First-principles data

## CaMgGe (F-43m)
DFT (PBEsol) results
hole effective mass (harmonic mean over directions): 1.060 m₀
G_H: 30.74 GPa
Young's modulus (Voigt–Reuss–Hill average): 74.86 GPa
elastic modulus C11: 98.34 GPa
elastic modulus C12: 17.09 GPa

## Cs5F4Br (C2/m)
DFT (PBEsol) results
remark: doubtful
hole effective mass (harmonic mean over directions): 2.689 m₀

## SbNTe (P21/c)
optB88-vdW results
remark: doubtful: the cell isn't fully relaxed
hole effective mass (harmonic mean over directions): 0.246 m₀

## SrCaLi2HfSe5 (Cm)
BEEF-vdW results
hole effective mass (harmonic mean over directions): 0.471 m₀